crystal	symmetry	case	functional	remark	formation energy E_f [eV]
PbSe	P-3m1	neutral Se vacancy, 36-atom cell, Pb-rich	PBEsol	doubtful	0.75
SnGe4Si	Cm	neutral Sn-on-Ge antisite (site 8 of 8), 36-atom cell, from the pure elements	PET-OMAD-S (machine-learned potential)	-	0.15